DFT results

Compound; System; Method; Remark; Result
Ta substituting for one Ir atom 0.7 Å beneath the stepped Ir(211) surface; -; rev-vdW-DF2; this method missed its lab check on pure metals; "substitution energy (Ta taken from solid Ta, Ir returned to solid Ir) -2.15 eV; segregation energy (from the like site 4.6 Å deep, negative if this site is favored) -0.15 eV"
substitutional P at the Mo site 2.4 Å below the Si-terminated (10-11) surface of hexagonal MoSi2; phosphorus relaxes away from the ideal site; rev-vdW-DF2; "this method missed its lab check on pure metals; metastable, as a structure with a displaced host atom lies lower"; "substitution energy (P taken from gaseous PH3 minus 3/2 H2, Mo returned to solid Mo) 2.55 eV; segregation energy (from the like site 4.6 Å deep, negative if this site is favored) -1.30 eV"
Al in place of one Cu atom 5.4 Å below the Cu(100) surface; -; RPBE on rescaled rev-vdW-DF2 geometries; the same calculation in rev-vdW-DF2 missed its lab check on pure metals; substitution energy (Al taken from solid Al, Cu returned to solid Cu) -0.69 eV
C in place of one Al atom 2.1 Å below the Al/Ni-terminated NiAl(110) surface; C relaxes off the site; RPBE on rescaled rev-vdW-DF2 geometries; "the same calculation in rev-vdW-DF2 missed its lab check on pure metals; metastable, as a structure with a displaced host atom lies lower"; substitution energy (C taken from gaseous CH4 minus 2 H2, Al returned to solid Al) 4.97 eV
W substituting for one Rh atom 0.7 Å beneath the stepped Rh(211) surface; -; RPBE on rescaled rev-vdW-DF2 geometries; the same calculation in rev-vdW-DF2 missed its lab check on pure metals; "substitution energy (W taken from solid W, Rh returned to solid Rh) -0.68 eV; segregation energy (from the like site 4.5 Å deep, negative if this site is favored) 0.21 eV"
C incorporated at one Si lattice site in the surface plane of NiSi(111) with mixed Ni–Si termination; c > a > b cell setting, C does not stay on the site when relaxed; rev-vdW-DF2; this method missed its lab check on pure metals; "substitution energy (C taken from gaseous CH4 minus 2 H2, Si returned to solid Si) 3.43 eV; segregation energy (from the like site 4.9 Å deep, negative if this site is favored) -0.78 eV"
Ti_Si defect in the first atomic layer of Si-terminated t-WSi2(112); -; RPBE on rescaled rev-vdW-DF2 geometries; the same calculation in rev-vdW-DF2 missed its lab check on pure metals; "substitution energy (Ti taken from solid Ti, Si returned to solid Si) -0.10 eV; segregation energy (from the like site 4.4 Å deep, negative if this site is favored) -0.71 eV"
N in place of one Zr atom 4.3 Å below the Si-terminated ZrSi2(021) surface; axes c < a < b, N relaxes off the site; BEEF-vdW on rescaled rev-vdW-DF2 geometries; the same calculation in rev-vdW-DF2 missed its lab check on pure metals; "substitution energy (N taken from gaseous NH3 minus 3/2 H2, Zr returned to solid Zr) 4.20 eV; segregation energy (from the like site 4.6 Å deep, negative if this site is favored) -0.43 eV"
arsenic substituting for a single rhodium atom 0.8 Å beneath the silicon-terminated (011) surface of RhSi in the MnP structure; c > a > b cell setting, As does not stay on the site when relaxed; rev-vdW-DF2; "this method missed its lab check on pure metals; metastable, as the impurity lies lower away from the site"; substitution energy (As taken from gaseous AsH3 minus 3/2 H2, Rh returned to solid Rh) 0.90 eV
Pt in place of one Si atom in the top plane of the Si/Ti-terminated C54-TiSi2(131) surface; lattice constants ordered a < b < c; r2SCAN+rVV10 on rescaled rev-vdW-DF2 geometries; the same calculation in rev-vdW-DF2 missed its lab check on pure metals; "substitution energy (Pt taken from solid Pt, Si returned to solid Si) 0.05 eV; segregation energy (from the like site 4.6 Å deep, negative if this site is favored) -0.76 eV"
one B atom filling a single Si vacancy 5.4 Å beneath the Sc-terminated (010) facet of ScSi; axes c < a < b; r2SCAN+rVV10 on rescaled rev-vdW-DF2 geometries; "the same calculation in rev-vdW-DF2 missed its lab check on pure metals; run without spin, though it may be magnetic"; substitution energy (B taken from gaseous BH3 minus 3/2 H2, Si returned to solid Si) -0.04 eV
Mo substituting for one Ru atom 2.3 Å beneath the stepped Ru(10-15) surface; -; rev-vdW-DF2; this method missed its lab check on pure metals; "substitution energy (Mo taken from solid Mo, Ru returned to solid Ru) -0.59 eV; segregation energy (from the like site 3.9 Å deep, negative if this site is favored) -0.23 eV"
Ta in place of one Al atom 2.4 Å below the Al(111) surface; -; RPBE on rescaled rev-vdW-DF2 geometries; the same calculation in rev-vdW-DF2 missed its lab check on pure metals; "substitution energy (Ta taken from solid Ta, Al returned to solid Al) -0.49 eV; segregation energy (from the like site 4.7 Å deep, negative if this site is favored) 0.34 eV"
Ru_Si in CoSi(100) (Co/Si-terminated, site depth 3.0 Å); -; RPBE on rescaled rev-vdW-DF2 geometries; "the same calculation in rev-vdW-DF2 missed its lab check on pure metals; the clean slab may be magnetic"; substitution energy (Ru taken from solid Ru, Si returned to solid Si) 2.54 eV
Br_Ni substitutional defect 3.8 Å beneath the Ni-terminated (100) surface of δ-Ni2Si; c > a > b cell setting, Br does not stay on the site when relaxed; r2SCAN+rVV10 on rescaled rev-vdW-DF2 geometries; "the same calculation in rev-vdW-DF2 missed its lab check on pure metals; the clean slab may be magnetic"; substitution energy (Br taken from gaseous HBr minus ½ H2, Ni returned to ferromagnetic solid Ni) 4.93 eV
substitutional Br atom in the top layer of Mo(110); bromine relaxes away from the ideal site; BEEF-vdW on rescaled rev-vdW-DF2 geometries; the same calculation in rev-vdW-DF2 missed its lab check on pure metals; "substitution energy (Br taken from gaseous HBr minus ½ H2, Mo returned to solid Mo) -1.16 eV; segregation energy (from the like site 4.4 Å deep, negative if this site is favored) -4.92 eV"
substitutional O at a site 2.2 Å below the Ta(110) surface; oxygen relaxes away from the ideal site; RPBE on rescaled rev-vdW-DF2 geometries; the same calculation in rev-vdW-DF2 missed its lab check on pure metals; "substitution energy (O taken from gaseous H2O minus H2, Ta returned to solid Ta) 1.02 eV; segregation energy (from the like site 4.6 Å deep, negative if this site is favored) 0.10 eV"
Ru-site Zr in amorphous Ru50Ta50; mean value over the sites sampled; PBEsol on r2SCAN geometries; "not checked against measurements; a learned potential made the glass; only 2 sites gave a value"; substitution energy (against bulk Zr and bulk Ru) 0.74 eV
Ga_Sc in Al3Sc(111) (Al/Sc-terminated, site depth 2.6 Å); -; r2SCAN+rVV10 on rescaled rev-vdW-DF2 geometries; the same calculation in rev-vdW-DF2 missed its lab check on pure metals; "substitution energy (Ga taken from gaseous GaH3 minus 3/2 H2, Sc returned to solid Sc) 0.99 eV; segregation energy (from the like site 4.9 Å deep, negative if this site is favored) -0.52 eV"
Ni_Ir in IrAl(110) (Al/Ir-terminated, site depth 4.4 Å); -; rev-vdW-DF2; this method missed its lab check on pure metals; substitution energy (Ni taken from ferromagnetic solid Ni, Ir returned to solid Ir) 0.75 eV
Mo in place of one N atom in the top plane of the TiN(100) surface; molybdenum relaxes away from the ideal site; RPBE on rescaled rev-vdW-DF2 geometries; the same calculation in rev-vdW-DF2 missed its lab check on pure metals; "substitution energy (Mo taken from solid Mo, N returned to gaseous NH3 minus 3/2 H2) 4.43 eV; segregation energy (from the like site 4.3 Å deep, negative if this site is favored) -4.59 eV"
Si-terminated PtSi(011) surface with one Si atom at 5.1 Å depth replaced by Ag; cell edges b₀ < a₀ < c₀; BEEF-vdW on rescaled rev-vdW-DF2 geometries; the same calculation in rev-vdW-DF2 missed its lab check on pure metals; substitution energy (Ag taken from solid Ag, Si returned to solid Si) 1.17 eV
Si-terminated TaSi2(10-12) surface with one Si atom at 1.9 Å depth replaced by W; -; r2SCAN+rVV10 on rescaled rev-vdW-DF2 geometries; the same calculation in rev-vdW-DF2 missed its lab check on pure metals; "substitution energy (W taken from solid W, Si returned to solid Si) 2.17 eV; segregation energy (from the like site 4.2 Å deep, negative if this site is favored) -0.30 eV"
one Ni atom filling a single Ir vacancy 0.8 Å beneath the Si-terminated (011) facet of IrSi; cell edges b₀ < a₀ < c₀; rev-vdW-DF2; this method missed its lab check on pure metals; "substitution energy (Ni taken from ferromagnetic solid Ni, Ir returned to solid Ir) -0.05 eV; segregation energy (from the like site 3.5 Å deep, negative if this site is favored) -0.04 eV"
Si in place of one Ti atom 0.2 Å below the Si/Ti-terminated Ti5Si3(0001) surface; -; BEEF-vdW on rescaled rev-vdW-DF2 geometries; "the same calculation in rev-vdW-DF2 missed its lab check on pure metals; a whole plane shifted sideways, so it may depend on the slab's size"; "substitution energy (Si taken from solid Si, Ti returned to solid Ti) 0.48 eV; segregation energy (from the like site 5.1 Å deep, negative if this site is favored) -1.87 eV"
W-site La in amorphous W2N; mean value over the sites sampled; r2SCAN meta-GGA; "not checked against measurements; a learned potential made the glass"; substitution energy (against bulk La and bulk W) 2.00 eV
one palladium atom incorporated on the aluminum sublattice in the outermost plane of the aluminum-terminated (100) face of RuAl; -; RPBE on rescaled rev-vdW-DF2 geometries; the same calculation in rev-vdW-DF2 missed its lab check on pure metals; "substitution energy (Pd taken from solid Pd, Al returned to solid Al) 1.02 eV; segregation energy (from the like site 5.8 Å deep, negative if this site is favored) -1.24 eV"
As in place of one Co atom 1.9 Å below the ferromagnetic Co(0001) surface; -; RPBE on rescaled rev-vdW-DF2 geometries; the same calculation in rev-vdW-DF2 missed its lab check on pure metals; "substitution energy (As taken from gaseous AsH3 minus 3/2 H2, Co returned to ferromagnetic solid Co) -0.04 eV; segregation energy (from the like site 4.0 Å deep, negative if this site is favored) 0.24 eV"
one tungsten atom incorporated on the silicon sublattice in the outermost plane of the silicon-terminated (110) face of Mo3Si; -; r2SCAN+rVV10 on rescaled rev-vdW-DF2 geometries; the same calculation in rev-vdW-DF2 missed its lab check on pure metals; "substitution energy (W taken from solid W, Si returned to solid Si) 3.40 eV; segregation energy (from the like site 3.2 Å deep, negative if this site is favored) 1.09 eV"
F substituting for one Si atom at a depth of 5.0 Å in Si/Ti-terminated TiSi(210); axes b < c < a, F relaxes off the site; RPBE on rescaled rev-vdW-DF2 geometries; the same calculation in rev-vdW-DF2 missed its lab check on pure metals; substitution energy (F taken from gaseous HF minus ½ H2, Si returned to solid Si) 1.78 eV
Ti_Si in CoSi2(110) (Co/Si-terminated, site depth 3.8 Å); -; BEEF-vdW on rescaled rev-vdW-DF2 geometries; the same calculation in rev-vdW-DF2 missed its lab check on pure metals; substitution energy (Ti taken from solid Ti, Si returned to solid Si) -0.25 eV
Ge in place of one N atom 2.4 Å below the N-terminated ε-TaN(10-11) surface; -; RPBE on rescaled rev-vdW-DF2 geometries; the same calculation in rev-vdW-DF2 missed its lab check on pure metals; "substitution energy (Ge taken from solid Ge, N returned to gaseous NH3 minus 3/2 H2) 5.41 eV; segregation energy (from the like site 4.8 Å deep, negative if this site is favored) -0.35 eV"